DFT results

compound	symmetry	system	method	shortest Ga–C separation, defect charge 0 [Å]	off-center distance of the Ga dopant, charge state 0 [Å]	shortest Ga–C separation, defect charge -1 [Å]	off-center distance of the Ga dopant, charge state -1 [Å]
4H-SiC	P63mc	Ga on Si's site, on the 2b site with 4 C neighbours at a mean 1.89 Å	r2SCAN	1.96	0.11	1.99	0.01